Q: What does DFT (r2SCAN) give for WTi3O8 (P2/m) (remark: doubtful)?
A: The density of states N(E) averaged over approximately E<sub>F</sub> ± 0.4 eV is 0.388 states/eV per atom.

Q: What does DFT (LDA) give for rhombohedral B<sub>4</sub>Si (R-3m, No. 166) (remark: doubtful)?
A: The density of states N(E) averaged over approximately E<sub>F</sub> ± 0.4 eV is 0.056 states/eV per atom.

Q: What does LAK give for monoclinic CHf<sub>4</sub>N (P2/c, No. 13)?
A: The density of states N(E) averaged over approximately E<sub>F</sub> ± 0.4 eV is 0.371 states/eV per atom.

Task: estimate the LDA (VWN) result for ReNb3S4Se4 (P3m1).
Answer: density of states N(E) averaged over approximately E<sub>F</sub> ± 0.4 eV 0.702 states/eV per atom

Q: What does DFT (PBEsol) give for rhombohedral C<sub>7</sub>NbTa<sub>6</sub> (R-3m, No. 166) (under 9 GPa pressure)?
A: The density of states N(E) averaged over approximately E<sub>F</sub> ± 0.4 eV is 0.305 states/eV per atom.

Q: What does LAK give for tetragonal AsPSe<sub>8</sub>Y<sub>2</sub> (I-4m2, No. 119) (remark: doubtful)?
A: The density of states N(E) averaged over approximately E<sub>F</sub> ± 0.4 eV is 0.092 states/eV per atom.

Q: What does vdW-DF-cx give for trigonal S<sub>2</sub>Se<sub>8</sub>V<sub>2</sub>Zr<sub>3</sub> (P3m1, No. 156)?
A: The density of states N(E) averaged over approximately E<sub>F</sub> ± 0.4 eV is 0.430 states/eV per atom, the spin polarization near the Fermi level is 60.87 % and the highest spin magnetic moment among all atomic sites is 1.338 μB.

Q: What does DFT (PBEsol) give for orthorhombic Co<sub>4</sub>Fe<sub>9</sub>Mn<sub>3</sub> (Pmmm, No. 47) (uniaxial [001] strain of +1.5%, laterally clamped)?
A: The density of states N(E) averaged over approximately E<sub>F</sub> ± 0.4 eV is 0.971 states/eV per atom, the spin polarization near the Fermi level is 19.93 % and the highest spin magnetic moment among all atomic sites is 2.511 μB.